Computed values

Compound, Space group, Method, Result
TaNb4C2N3, #187, PBEsol, elastic stiffness constant C33 814.6 GPa; elastic stiffness constant C44 158.7 GPa; Poisson's ratio (Voigt–Reuss–Hill average) 0.249; longitudinal wave velocity of the polycrystalline aggregate 7.816 km/s; aggregate shear-wave velocity VS 4.518 km/s; Debye temperature from elastic constants 673.5 K
SnTi2AsTe2, #115, rVV10, elastic stiffness constant C33 138.4 GPa; elastic stiffness constant C44 35.31 GPa; Poisson's ratio (Voigt–Reuss–Hill average) 0.296
TaNbN, P4/nmm, PBEsol, elastic stiffness constant C33 430.4 GPa; elastic stiffness constant C44 95.60 GPa; Poisson's ratio (Voigt–Reuss–Hill average) 0.306; longitudinal wave velocity of the polycrystalline aggregate 5.953 km/s; aggregate shear-wave velocity VS 3.147 km/s; Debye temperature from elastic constants 447.1 K
PbHgAg2Te4, #121, PBEsol, elastic stiffness constant C33 50.00 GPa; elastic stiffness constant C44 16.61 GPa; Poisson's ratio (Voigt–Reuss–Hill average) 0.382; longitudinal wave velocity of the polycrystalline aggregate 2.881 km/s; aggregate shear-wave velocity VS 1.258 km/s; Debye temperature from elastic constants 131.0 K
Cu2CdSiS4, I-42m, PBEsol, elastic stiffness constant C33 104.7 GPa; elastic stiffness constant C44 41.24 GPa; Poisson's ratio (Voigt–Reuss–Hill average) 0.339; longitudinal wave velocity of the polycrystalline aggregate 5.368 km/s; aggregate shear-wave velocity VS 2.651 km/s; Debye temperature from elastic constants 334.2 K
MgYNi2Si2, P-3m1, PBEsol, "elastic stiffness constant C33 174.0 GPa; elastic stiffness constant C44 63.38 GPa; polarization-averaged intraband plasma energy 5.148 eV; bare in-plane plasma frequency ωp,ab 5.676 eV; ωp ∥ c 3.884 eV; ρ0λ averaged over transport directions 10.54 10⁻¹⁶ Ω m²"
TiNb2Pt, P42/mmc, PBEsol, elastic stiffness constant C33 387.0 GPa; elastic stiffness constant C44 75.14 GPa; Poisson's ratio (Voigt–Reuss–Hill average) 0.297; longitudinal wave velocity of the polycrystalline aggregate 5.609 km/s; aggregate shear-wave velocity VS 3.013 km/s; Debye temperature from elastic constants 393.6 K
B7N5P2, #119, PBEsol, "elastic stiffness constant C33 600.5 GPa; elastic stiffness constant C44 309.7 GPa; Poisson's ratio (Voigt–Reuss–Hill average) 0.145; theoretical Vickers hardness (Hv, empirical model) 40.54 GPa; longitudinal wave velocity of the polycrystalline aggregate 13.87 km/s; aggregate shear-wave velocity VS 8.937 km/s"
H4NF, P63mc, PBEsol, elastic stiffness constant C33 44.71 GPa; elastic stiffness constant C44 5.21 GPa; Poisson's ratio (Voigt–Reuss–Hill average) 0.417; longitudinal wave velocity of the polycrystalline aggregate 6.381 km/s; aggregate shear-wave velocity VS 2.409 km/s; Debye temperature from elastic constants 379.0 K
RhCaSiN, #129, PBEsol, elastic stiffness constant C33 249.0 GPa; elastic stiffness constant C44 67.93 GPa; Poisson's ratio (Voigt–Reuss–Hill average) 0.293; longitudinal wave velocity of the polycrystalline aggregate 6.443 km/s; aggregate shear-wave velocity VS 3.483 km/s; Debye temperature from elastic constants 465.1 K
Hf4CN3, #123, PBEsol, elastic stiffness constant C33 609.7 GPa; elastic stiffness constant C44 145.3 GPa; Poisson's ratio (Voigt–Reuss–Hill average) 0.230; longitudinal wave velocity of the polycrystalline aggregate 6.133 km/s; aggregate shear-wave velocity VS 3.631 km/s; Debye temperature from elastic constants 528.7 K
GaPt2Mg4Ge, #187, PBEsol, elastic stiffness constant C33 165.8 GPa; elastic stiffness constant C44 51.74 GPa; Poisson's ratio (Voigt–Reuss–Hill average) 0.249; longitudinal wave velocity of the polycrystalline aggregate 4.840 km/s; aggregate shear-wave velocity VS 2.799 km/s; Debye temperature from elastic constants 356.1 K
magnesium gallium selenide, #111, HISS, elastic stiffness constant C33 58.40 GPa; elastic stiffness constant C44 25.67 GPa; Poisson's ratio (Voigt–Reuss–Hill average) 0.279; longitudinal wave velocity of the polycrystalline aggregate 4.086 km/s; aggregate shear-wave velocity VS 2.261 km/s; Debye temperature from elastic constants 255.9 K
PtSi4C4Sn, #156, r2SCAN, elastic stiffness constant C33 492.8 GPa; elastic stiffness constant C44 25.37 GPa; Poisson's ratio (Voigt–Reuss–Hill average) 0.326
Rb3P, P63/mmc, PBEsol, elastic stiffness constant C33 30.23 GPa; elastic stiffness constant C44 4.27 GPa; Poisson's ratio (Voigt–Reuss–Hill average) 0.335; longitudinal wave velocity of the polycrystalline aggregate 2.527 km/s; aggregate shear-wave velocity VS 1.259 km/s; Debye temperature from elastic constants 123.8 K
AlCu3S4, #121, PBEsol, elastic stiffness constant C33 119.5 GPa; elastic stiffness constant C44 35.94 GPa; Poisson's ratio (Voigt–Reuss–Hill average) 0.383; longitudinal wave velocity of the polycrystalline aggregate 5.509 km/s; aggregate shear-wave velocity VS 2.397 km/s; Debye temperature from elastic constants 310.3 K
In3AuBa, #107, PBEsol, elastic stiffness constant C33 78.83 GPa; elastic stiffness constant C44 27.61 GPa; Poisson's ratio (Voigt–Reuss–Hill average) 0.317; longitudinal wave velocity of the polycrystalline aggregate 3.150 km/s; aggregate shear-wave velocity VS 1.629 km/s; Debye temperature from elastic constants 180.9 K
Ti2NiSi2, P4/mbm, HSE06, elastic stiffness constant C33 261.5 GPa; elastic stiffness constant C44 139.4 GPa; Poisson's ratio (Voigt–Reuss–Hill average) 0.235; longitudinal wave velocity of the polycrystalline aggregate 7.991 km/s; aggregate shear-wave velocity VS 4.700 km/s; Debye temperature from elastic constants 649.5 K
Hf3Te5Se, #146, optB88-vdW, elastic stiffness constant C33 33.55 GPa; elastic stiffness constant C44 10.33 GPa; Poisson's ratio (Voigt–Reuss–Hill average) 0.228
LaZnGa3, I4mm, PBEsol, "elastic stiffness constant C33 119.0 GPa; elastic stiffness constant C44 48.75 GPa; polarization-averaged intraband plasma energy 4.022 eV; bare in-plane plasma frequency ωp,ab 4.452 eV; ρ0λ averaged over transport directions 23.41 10⁻¹⁶ Ω m²; (ρλ)_ab 20.20 10⁻¹⁶ Ω m²"
PbZnCuAgSe4, #82, PBEsol, elastic stiffness constant C33 69.76 GPa; elastic stiffness constant C44 23.53 GPa; Poisson's ratio (Voigt–Reuss–Hill average) 0.372; longitudinal wave velocity of the polycrystalline aggregate 3.543 km/s; aggregate shear-wave velocity VS 1.599 km/s; Debye temperature from elastic constants 184.1 K
Pd5SiAs, #123, PBEsol, elastic stiffness constant C33 234.4 GPa; elastic stiffness constant C44 64.48 GPa; Poisson's ratio (Voigt–Reuss–Hill average) 0.372; longitudinal wave velocity of the polycrystalline aggregate 5.031 km/s; aggregate shear-wave velocity VS 2.271 km/s; Debye temperature from elastic constants 309.9 K
AlIn2P2As, #164, PBEsol, "elastic stiffness constant C33 124.1 GPa; elastic stiffness constant C44 47.34 GPa; polarization-averaged intraband plasma energy 5.324 eV; bare in-plane plasma frequency ωp,ab 5.312 eV; ωp ∥ c 5.347 eV; ρ0λ averaged over transport directions 13.23 10⁻¹⁶ Ω m²"
Sn3ZrSSe7, #156, optB88-vdW, elastic stiffness constant C33 29.55 GPa; elastic stiffness constant C44 8.99 GPa; Poisson's ratio (Voigt–Reuss–Hill average) 0.256